{"compound": "TiSiO4", "space_group": "Cmmm", "method": "MS2", "theoretical bandgap [eV]": 1.48}